Compound	Space group	Functional	B_0 (AFQMC) [GPa]	V_0 (AFQMC) [Å3/atom]
Sr₃CdO₄	Pm3̄m	AFQMC on the volume (with the RPA's size correction and r²SCAN's curve)	97	15.98
BaSr₂AlO₄F	I4/mcm	AFQMC on the volume (with the RPA's size correction and r²SCAN's curve)	98	14.73